Computed values

Calculations on ScInN2 (R-3m, #166) with GGA-PBE yield a hole mass (harmonic mean over directions) of 0.418 m_e, a shear modulus (Hill average) of 100.1 GPa, a Young's modulus (Hill average) of 253.3 GPa, an elastic constant C11 of 358.0 GPa and an elastic constant C12 of 104.1 GPa.
Calculations on NbVO5 (Cm, #8) ((001) plane strained biaxially by -1.2%) with RPBE (remark: doubtful) yield a hole mass (harmonic mean over directions) of 2.328 m_e.